DFT results

Crystal	Space group	System	Theory	Remark	Result
HfAuAg	-	(110) film, about 8 Å thick, with Cu for the outermost Ag	PBEsol	-	density of states within about 0.2 eV of the Fermi level 0.598 states/eV per atom
La4PdZn	P4/mcc	(101) facet, 4.7-Å-thick slab	r2SCAN	-	density of states within about 0.2 eV of the Fermi level 1.291 states/eV per atom
WRuB4	P-6m2	(11-20) surface, 7.3 Å film	PBEsol	-	density of states within about 0.2 eV of the Fermi level 0.501 states/eV per atom
MgV5Ru6	-	(001)-oriented film, ~13 Å thick ({110} of the parent cubic lattice), outermost Ru replaced by Os	PBEsol	-	density of states within about 0.2 eV of the Fermi level 0.823 states/eV per atom
La5InSe4	I4/m	-	r2SCAN+SOC	-	density of states within about 0.2 eV of the Fermi level 0.452 states/eV per atom
Lu2SnCl2	P-3m1	freestanding sheet, 2 ML	HSE06+D3(BJ)	-	density of states within about 0.2 eV of the Fermi level 0.114 states/eV per atom
Ni2Ga2Al	P-3m1	(11-20) facet, 8.0-Å-thick slab	PBEsol	-	density of states within about 0.2 eV of the Fermi level 0.427 states/eV per atom
BaSc2S3	P-3m1	(11-20) facet, 3.8-Å-thick slab	PBEsol	-	density of states within about 0.2 eV of the Fermi level 0.610 states/eV per atom
Y2HfGa2	P4/mbm	(100) facet, 18.2-Å-thick slab	LDA	-	density of states within about 0.2 eV of the Fermi level 1.105 states/eV per atom
ScVFe2	P4/mmm	-	r2SCAN+rVV10	-	density of states within about 0.2 eV of the Fermi level 0.465 states/eV per atom
AuAg4Al	Cmmm	-	r2SCAN	-	density of states within about 0.2 eV of the Fermi level 0.265 states/eV per atom
Pt2NiAl4	R-3m	(10-10) facet, 6.0-Å-thick slab	r2SCAN+rVV10	-	density of states within about 0.2 eV of the Fermi level 0.386 states/eV per atom
Ir2Rh	-	(001)-oriented film, about 11 Å thick, with gold in place of the outermost rhodium	LDA	-	density of states within about 0.2 eV of the Fermi level 1.236 states/eV per atom
Ni3Fe	R-3m	(11-20) facet, 4.9-Å-thick slab	HSE06	doubtful: the run may have ended in a false, metastable or unconverged electronic or spin state	density of states within about 0.2 eV of the Fermi level 0.267 states/eV per atom; spin polarisation near the Fermi level 7.97 %; largest spin moment on one atom 3.321 μB
Ti4Al	Imma	(100) surface, 6.6 Å film	HSE06	-	density of states within about 0.2 eV of the Fermi level 0.839 states/eV per atom
BaLaNi2As2	P-3m1	(11-20) surface, 6.2 Å film	PBEsol	-	density of states within about 0.2 eV of the Fermi level 1.152 states/eV per atom
TiPd2Zn3	P4mm	(110) facet, 4.5-Å-thick slab	r2SCAN	-	density of states within about 0.2 eV of the Fermi level 0.502 states/eV per atom; largest spin moment on one atom 0.791 μB
ordered Zr0.6Ti0.4N	I4/mmm	(001) facet, 11.1-Å-thick slab	r2SCAN	doubtful	density of states within about 0.2 eV of the Fermi level 0.445 states/eV per atom
LaCoPdP2	P4/nmm	(110) surface, 8.2 Å film	HSE06	-	density of states within about 0.2 eV of the Fermi level 0.423 states/eV per atom
LaSc2Al3	P4/mmm	-	HSE06	-	density of states within about 0.2 eV of the Fermi level 0.397 states/eV per atom
FePdP	P4/nmm	-	r2SCAN+rVV10	-	density of states within about 0.2 eV of the Fermi level 0.845 states/eV per atom
Au3Cu	Pm-3m	-	HSE06	doubtful	density of states within about 0.2 eV of the Fermi level 0.201 states/eV per atom
TiIn	Pmma	(100) facet, 9.7-Å-thick slab	mTASK	-	density of states within about 0.2 eV of the Fermi level 0.890 states/eV per atom
Ti2Ta2Zn	Fmmm	-	r2SCAN	-	density of states within about 0.2 eV of the Fermi level 1.209 states/eV per atom
BaPd2Au	R-3m	-	LDA	-	density of states within about 0.2 eV of the Fermi level 0.386 states/eV per atom; mean Fermi velocity 7.449 10⁵ m/s
VNi5	Cmmm	-	r2SCAN	-	density of states within about 0.2 eV of the Fermi level 1.073 states/eV per atom
HfNi7As2	I4/mmm	-	r2SCAN-L	-	density of states within about 0.2 eV of the Fermi level 0.516 states/eV per atom
V4Rh	C2/m	(010) facet, 4.1-Å-thick slab	r2SCAN+SOC	-	density of states within about 0.2 eV of the Fermi level 1.083 states/eV per atom
In3Te	Pnma	(001) surface, 9.7 Å film	LDA	doubtful	density of states within about 0.2 eV of the Fermi level 0.399 states/eV per atom
SrMgGe3	Cmcm	-	HSEsol	-	density of states within about 0.2 eV of the Fermi level 0.274 states/eV per atom
Nb5Se4	I4/m	(001) facet, 5.1-Å-thick slab	r2SCAN	doubtful	density of states within about 0.2 eV of the Fermi level 0.576 states/eV per atom
ZrNi2In5	I4/mmm	(100) facet, 8.6-Å-thick slab	LDA	-	density of states within about 0.2 eV of the Fermi level 0.652 states/eV per atom